Calculated properties

We ran DFT (PBEsol) on Ag4V2Ti [I4mm] (remark: doubtful: the cell and its end members may not have kept one structure) and found that its formation energy referenced to the I4/mmm phases of Ti3Ag4 and V3Ag4 is 114.6 meV/atom.